Within r²SCAN, cubic Ag7 Ga1 (space group Fm-3m, no. 225) is found to have a mean Bader basin volume (Ag) of 17.2 Å³ and a mean Bader basin volume (Ga) of 15.8 Å³.